Compound & Symmetry & Theory & Bulk modulus B [GPa] \\
\hline
Sr$_{2}$Au$_{2}$ZnSi$_{5}$ & No. 38 & PBEsol & 83 \\